DFT results

r2SCAN+U run on MnVO4 (P2_1/c, No. 14) finished: largest atomic moment = 2.75 μB, magnetisation = 0.81 T, size of the spin polarisation at Fermi level = 100 %, lead of parallel spins over the best other order = 16 meV per magnetic atom
r2SCAN+rVV10 run on CsNiO2 (Ima2, No. 46) finished: density = 5.36 g/cm³, cohesive energy = 4.13 eV/atom
r2SCAN run on Li3Be2In2F13 (P312) finished: density = 3.26 g/cm³, cohesive energy = 4.50 eV/atom
r2SCAN run on CoZr4S8 (Pm) finished: volume = 21 Å³/atom